O_i in a-In-Zn-O (In:Zn = 1:5), at a site where it rests at charge 0 as a peroxide ion, with O bonded to Zn at 1.96 Å, Zn at 2.01 Å, Zn at 2.17 Å, and O bonded to Zn at 2.05 Å, In at 2.20 Å | HISS (remark: a learned potential made the glass; not checked against measurements, and a related check on crystals missed; a single hole may be bound too weakly; one site in one model; a lower form of another sort isn't counted) | transition level below conduction band (0/-1): 0.36 eV | transition level below conduction band (-1/-2): 1.55 eV | transition level above valence band (0/-1): 2.50 eV | transition level above valence band (-1/-2): 1.31 eV